DFT results

With DFT-r2SCAN, we obtain for intermetallic LaIn4 (Imma) an ε″ (interband, 3 eV) of 12 and an ε″ (interband, 5 eV) of 5.7.

With DFT-r2SCAN, we obtain for Ca2Pd4GeSi (P-3m1) an ε″ (interband, 3 eV) of 5.5 and an ε″ (interband, 5 eV) of 5.7.

With DFT-r2SCAN, we obtain for Th8In (I4/mmm) an ε″ (interband, 0.5 eV) of 203, an ε″ (interband, 0.75 eV) of 122, an ε″ (interband, 1 eV) of 80, an ε″ (interband, 1.25 eV) of 57, an ε″ (interband, 1.5 eV) of 47 and an ε″ (interband, 2 eV) of 29.

With DFT-r2SCAN, we obtain for the barium copper germanide BaCu3Ge2 (C2/m) an ε″ (interband, 3 eV) of 10 and an ε″ (interband, 5 eV) of 7.3.